{"compound": "CsAlF4", "space_group": "P4/nbm, No. 125", "method": "DFT (PBE)", "D_calc [g/cc]": 3.02, "E_hull (compound itself excluded from the hull) [meV per atom]": 27, "cohesive energy Ec [eV/atom]": 4.78}
{"compound": "SrPtSi", "space_group": "P63/mmc", "method": "DFT (PBE)", "D_calc [g/cc]": 7.29, "E_hull (compound itself excluded from the hull) [meV per atom]": 112, "cohesive energy Ec [eV/atom]": 4.78, "density of states at the Fermi energy [per eV per atom]": 0.77}
{"compound": "RbAuI2", "space_group": "I-42d, No. 122", "method": "DFT (PBE)", "D_calc [g/cc]": 3.47, "E_hull (compound itself excluded from the hull) [meV per atom]": 50, "cohesive energy Ec [eV/atom]": 2.37}
{"compound": "CuU2AsN2", "space_group": "P63/mmc, No. 194", "method": "DFT (r2SCAN)", "D_calc [g/cc]": 10.53, "E_hull (compound itself excluded from the hull) [meV per atom]": 175, "cohesive energy Ec [eV/atom]": 5.68, "density of states at the Fermi energy [per eV per atom]": 0.49}
{"compound": "La2CuAu2", "space_group": "P4/mbm, No. 127", "method": "DFT (PBE)", "D_calc [g/cc]": 9.51, "E_hull (compound itself excluded from the hull) [meV per atom]": 124, "cohesive energy Ec [eV/atom]": 4.16, "density of states at the Fermi energy [per eV per atom]": 0.94}
{"compound": "Ba2GaGeN", "space_group": "P21/m, No. 11", "method": "DFT (r2SCAN)", "D_calc [g/cc]": 5.29, "E_hull (compound itself excluded from the hull) [meV per atom]": -46, "cohesive energy Ec [eV/atom]": 3.87}
{"compound": "Y4CoNi3Sb4", "space_group": "P-43m, No. 215", "method": "DFT (PBEsol)", "D_calc [g/cc]": 7.26, "density of states at the Fermi energy [per eV per atom]": 0.64}
{"compound": "TlOF", "space_group": "Fddd, No. 70", "method": "DFT (r2SCAN)", "D_calc [g/cc]": 9.81, "E_hull (compound itself excluded from the hull) [meV per atom]": 40, "cohesive energy Ec [eV/atom]": 3.29, "expt.": "TlOF (cubic, I213): density = 9.9 g/cm³"}